Simulation summary

formula & symmetry & system & theory & remark & result \\
\hline
GaMgZn2 & Pmma & -1% strain applied along the [001] axis & r2SCAN & - & DOS near E_F (about ±0.2 eV) 0.291 states/eV per atom; strain energy per atom 0.535 meV atom⁻¹; uniaxial normal stress (compression negative) -0.803 GPa \\
As2BaTa & P6_3/mmc & - & PBEsol & - & DOS near E_F (about ±0.2 eV) 0.546 states/eV per atom \\
BaCdGa2Pt & I-4m2 & - & LDA (VWN) & - & DOS near E_F (about ±0.2 eV) 0.654 states/eV per atom \\
Cr3MoNb2 & R-3m & - & OFR2 & - & DOS near E_F (about ±0.2 eV) 1.157 states/eV per atom \\
UV2 & Fd-3m & +4.5% uniaxial strain along [001] & N12 & - & DOS near E_F (about ±0.2 eV) 2.156 states/eV per atom; strain energy per atom 16.57 meV atom⁻¹; uniaxial normal stress (compression negative) 7.388 GPa \\
PtSn4-type IrSn4 & - & +1% strain applied along the [001] axis & r2SCAN & doubtful & DOS near E_F (about ±0.2 eV) 0.368 states/eV per atom; strain energy per atom 0.962 meV atom⁻¹ \\
Cu2HgSc3 & P4/mmm & - & SG4 & - & DOS near E_F (about ±0.2 eV) 0.727 states/eV per atom; G_VRH 43.80 GPa; polycrystalline Young's modulus (Hill) 113.7 GPa; elastic stiffness coefficient c11 132.1 GPa; elastic stiffness coefficient c12 71.86 GPa; elastic stiffness coefficient c13 75.13 GPa \\
ordered Hf0.5Zr0.5Fe2 & F-43m & - & LDA & - & DOS near E_F (about ±0.2 eV) 1.397 states/eV per atom; spin polarization ratio near the Fermi energy -21.91 %; largest atomic spin magnetic moment 1.136 μB \\
As2SiZr6 & P-62m & at the lattice parameters of Zr6SiSb2 & r2SCAN & - & DOS near E_F (about ±0.2 eV) 0.363 states/eV per atom; G_VRH 58.96 GPa; polycrystalline Young's modulus (Hill) 144.9 GPa; elastic stiffness coefficient c11 167.1 GPa; elastic stiffness coefficient c12 59.85 GPa; elastic stiffness coefficient c13 45.78 GPa \\
Ca2CoNPt & P4/mmm & - & r2SCAN & - & DOS near E_F (about ±0.2 eV) 0.392 states/eV per atom; G_VRH 49.93 GPa; polycrystalline Young's modulus (Hill) 128.0 GPa; elastic stiffness coefficient c11 154.8 GPa; elastic stiffness coefficient c12 38.07 GPa; elastic stiffness coefficient c13 50.30 GPa \\
TaRhCu4 & F-43m & - & PBEsol & - & DOS near E_F (about ±0.2 eV) 0.315 states/eV per atom \\
In2Ta3V3 & I4mm & - & HSE06 & - & DOS near E_F (about ±0.2 eV) 0.516 states/eV per atom \\